Compound & Symmetry & Case & Theory & Remark & Result \\
\hline
amorphous Ga-Zn oxide (Ga:Zn = 2:1) & - & O atom (bonded to 2 Ga and 1 Zn at 1.87 to 2.08 Å) (the lower in coupling of 2 such), defect-free, quenched sample 1 & r²SCAN & such values missed their lab check; a learned potential made the glass & quadrupole coupling C_Q of ¹⁷O 3.70 MHz; field-gradient asymmetry η 0.86 \\
otherwise H-covered Si(001)-2×1 under +1.5% in-plane strain & - & reaction Cl* + H* → HCl(g) (recombinative desorption; both atoms leave one Si atom) with both atoms from the first of two neighbouring top atoms that aren't dimerised (SiH-Cl and SiH-H), 2.44 nm² cell & ωB97M-V//r2SCAN+rVV10 with a CCSD(T) cluster correction & not checked against measurements & reaction energy (to the separated products) 2.62 eV; reaction energy (to the adsorbed products, before desorption) 2.42 eV; desorption energy of the gaseous product 0.20 eV \\
InGaZnO4 & P2/m & Si on Ga's site next to Si on Ga's site, Ga and Zn ordered in rows, charge +2, Ci but nearly C2h symmetry, atom: one of the defect's two Si, with 4 O as neighbours & r²SCAN & - & on-site force constant (stiffest axis, with all other atoms held) 46.1 eV/Å²; on-site force constant (middle axis, with all other atoms held) 41.3 eV/Å²; on-site force constant (softest axis, with all other atoms held) 33.9 eV/Å² \\
SiHCl* → SiH* + Cl* on Cu(111) & - & - & RPBE//rev-vdW-DF2 & not checked against measurements & reaction energy (each species adsorbed separately) 0.19 eV \\
bare NiAl(110) & - & O atom (bonded to H and C, and to Al of the surface; donating an H bond to O) of intact adsorbed hexafluoroacetylacetone (enol), coverage 1.08 per nm² & RPBE ΔSCF on r2SCAN+rVV10 geometries & not checked against measurements & core-level O 1s binding-energy shift (relative to O bonded to H and C in gaseous Hhfac, after adding the adsorbate-free surface's work function) -2.47 eV \\
one NO molecule on a defect-free, unsupported hexagonal SiO2 bilayer membrane & - & in its well within the opening & rev-vdW-DF2 on r2SCAN+rVV10 geometries & - & net spin moment 1 μB \\
a free-standing (101) film of 8 cation layers cut from polar orthorhombic (Pca21) HfO2 & - & polar axis c, with 1 HCl taken up on each face per 36 Å² cell & r2SCAN+rVV10 & not checked against measurements; it may have no barrier to the lower form; sensitive to the arrangement of H; only metastable; the k-mesh can miss a band edge & ionisation energy (polarization's positive face) 6.00 eV; ionisation energy (polarization's negative face) 8.30 eV; electron affinity (polarization's positive face) 2.75 eV; electron affinity (polarization's negative face) 5.06 eV; calculated band gap (counting any surface states) 3.2 eV \\
β-Si3N4(10-10) with 4.5 NH2 and 4.5 NH per nm² & - & C atom (in C6H18HfN3; bonded to 3 H and N; one of 6 alike) of the adsorbed product of the step N-H* + Hf(NMe2)4 → N-Hf(NMe2)3* + HNMe2, coverage 0.76 per nm² & HSE06 ΔSCF on r2SCAN+rVV10 geometries & its lab check passed, but had no case like this; the product may have lower forms & core-level C 1s binding energy (from the vacuum level of the adsorbate-free surface, calibrated to one measured line) 289.47 eV \\
F-covered Mo(110) (0.9 F atoms per nm² on the terrace) & - & etch step *Mo + *F → MoF(g) (the Mo is an adatom, and takes F from the terrace), 1.12 nm² cell & RPBE//r2SCAN+rVV10 & not checked against measurements; a higher saddle may lie on the way; the open-shell product is less sure & overall barrier (largest rise from any state to a later one, desorption included) 4.35 eV \\
MoF5 + SiH2 → Mo(SiH2F)F4 (insertion, gas phase) & - & - & ωB97X-D3(BJ) & - & Mo-F distance (reacting bond in the first reactant) 1.81 Å; Mo-F Mayer bond order (reacting bond in the first reactant) 0.96; Hirshfeld charge on the Mo in the first reactant 1.08 e \\
the reaction CH2CHCHCH2* → CH2CHCHCH* + H* on Ru(0001) & - & - & RPBE//rev-vdW-DF2 & not checked against measurements & reaction energy (each species adsorbed separately) -0.28 eV \\
MeSH adsorbed on bare Rh(111) & - & coverage 1.01 per nm², intact & r2SCAN+rVV10 & at best metastable, as a reacted form is lower in r2SCAN+rVV10 & shortest bond from adsorbate S to surface Rh 2.24 Å; largest change in S-H bond length on adsorption 0.018 Å; largest change in S-C bond length on adsorption 0.007 Å; largest change in C-H bond length on adsorption 0.003 Å \\